First-principles data

KNaAg2Se2 (Cm) / DFT-PBE / average distance between Ag and its 9 nearest neighbours 3.099 Å / average distance between Na and its 9 nearest neighbours 3.140 Å
ZnNi2O4 (No. 227) / DFT-PBE / formation energy -0.99 eV per atom
ZrO2 (No. 29), (100) slab, 10.5 Å thick / DFT-PBE (remark: doubtful: it includes the strain energy of another functional's geometry) / surface energy γ 1.20 J/m2; vs lab value: ZrO2 (monoclinic, P21/c): mean surface energy 1.9 J/m² (surface enthalpy, derived from experimental data)
Ti2Ni2AlSb (No. 160) / B3LYP / computed width of the largest electronic gap close to E_F 1.404 eV / computed electronic gap between occupied and empty levels 1.404 eV
MgSiTe3 (No. 160), two-dimensional (2D) nanosheet, 1 layer thick / rev-vdW-DF2 / computed VBM–CBM gap 0.00 eV
CuAgIn2S4 (No. 115), neutral V_In center, supercell of 32 atoms / DFT-PBEsol / average nearest-neighbor outward relaxation at the defect site -0.210 Å / maximum atomic displacement in the host lattice 0.315 Å
TiCo6Ge6 (P6/mmm), (10-11) surface, 3.8 Å film / DFT-PBE / surface energy γ 1.42 J/m2
WNb2 (P-3m1), neutral H interstitial, under +1% of biaxial strain in the (0001) plane ({111} on the underlying cubic axes), 27-atom cell / DFT-PBE / density of states within about 0.4 eV of the Fermi energy 0.842 states/eV per atom
Ta2TiC3 (No. 164), (10-10) slab, 8.1 Å thick / DFT-PBEsol / vacuum work function 4.38 eV
Zr2N (No. 136), (001) slab, 4.9 Å thick / vdW-DF-cx / density of states within about 0.2 eV of the Fermi energy 0.971 states/eV per atom
3R-WS2 (R3m), sheet, 1 layer / DFT-PBE / electron affinity χ 3.75 eV
Au5Sb (No. 155), neutral V_Sb center, supercell of 24 atoms / DFT-PBE (remark: doubtful) / density of states within about 0.4 eV of the Fermi energy 0.308 states/eV per atom
ordered GeSe0.25S0.75, two-dimensional (2D) nanosheet / DFT (LDA) / formation energy -0.22 eV per atom
ordered WSe0.25Te1.75 (No. 6) / rev-vdW-DF2 / length of lattice vector a 6.070 Å / b lattice parameter 3.506 Å / cell length c 14.04 Å
Sr5Ca3 (I4/mmm), Zr substituting for Ca (next to 2 Ca and 10 Sr), 1 in 12 / DFT-PBEsol / density of states within about 0.4 eV of the Fermi energy 1.240 states/eV per atom
B2 LiAg, (110) slab, 4.4 Å thick / DFT-r2SCAN / average nearest-neighbour interatomic distance 2.771 Å / film thickness measured between the outermost atomic centers 2.917 Å / minimum atomic pair distance r_min 2.770 Å
Au, (111) film, about 12 Å thick, with Pt for the outermost Au / DFT-PBE / vacuum work function 5.86 eV
V2CP MAX phase / DFT-PBEsol / length of lattice vector a 3.034 Å / cell length c 10.81 Å / calculated density 5.583 g/cm³ / average nearest-neighbour interatomic distance 2.136 Å / minimum atomic pair distance r_min 2.048 Å; vs lab value: a = 3.08, c = 10.91 Å, density 5.38 g/cm³
baddeleyite-type NbNO (P21/c), (010) surface, 10.0 Å film / DFT-r2SCAN (remark: doubtful: it includes the strain energy of another functional's geometry) / surface energy γ 3.03 J/m2
ZrSSe (P63mc), sheet, 1 layer / DFT-r2SCAN (remark: doubtful) / electron affinity χ 5.61 eV
Heusler MnCo2Si, (110) slab, 5.8 Å thick / DFT-PBE / net spin moment 1.04 μB/atom
Mg2CdHg3S6 (No. 8) / DFT-PBEsol / longitudinal sound velocity v_l (polycrystalline) 3.860 km s⁻¹ / transverse acoustic velocity v_T in polycrystalline form 1.740 km s⁻¹ / Debye temperature derived from elastic moduli 201.8 K
GdYPt2Bi2 (No. 160), Sr_Y center, sublattice concentration 1/4 / LAK (remark: doubtful) / net spin magnetisation per cell 28.33 μ_B / largest local spin magnetic moment μ_spin 6.790 μ_B
galena (PbS) (No. 225), (001) slab, 17.7 Å thick / DFT-HSE06 / ionization potential (IP) 4.69 eV; vs lab value: PbS (Fm-3m): ionisation energy 5 eV (photoemission threshold)
ThGeTe (No. 139), (100) slab, 4.2 Å thick / DFT-PBEsol (remark: doubtful: the cells may differ in a second way, such as a distortion that only some of them made, so their differences needn't come from the stated change) / vacuum work function 4.74 eV
ordered In0.4Al0.6P (No. 44), (100) slab, 4.0 Å thick / DFT-PBEsol / computed E_g (direct) 2.063 eV
SnGeSSe (No. 6), two-dimensional (2D) nanosheet, N = 2 layers / DFT (LDA) (remark: doubtful) / ionization potential (IP) 4.81 eV
ordered Cd0.5Zn0.5O (No. 26), (010) slab, 18.2 Å thick / DFT-PBE / computed VBM–CBM gap 0.35 eV
ordered Sn0.5Ge0.5 (No. 11), (010) slab, H-terminated 8.8 Å slab / DFT-r2SCAN / electron affinity χ 3.83 eV
Sn3STe2 (P-3m1) / DFT-PBEsol / atomic volume 28.4 Å³ per atom
NiAg (No. 221), (110) slab, 4.2 Å thick / DFT-PBEsol / density of states within about 0.2 eV of the Fermi energy 1.665 states/eV per atom / largest local spin magnetic moment μ_spin 0.504 μ_B
ordered Mg0.25Zn0.75O (No. 6) / DFT-r2SCAN / length of lattice vector a 5.573 Å / b lattice parameter 3.229 Å / cell length c 10.70 Å / calculated density 4.987 g/cm³ / average nearest-neighbour interatomic distance 1.968 Å / β (conventional cell) 100.2 deg